With r2SCAN+U, we obtain for RbMnFeF₆ [P4/nmm] a formation energy of -2.9 eV/atom. Calculations on SrBiO₂Cl [Cmcm] with HSE06 yield a formation energy of -2.0 eV/atom.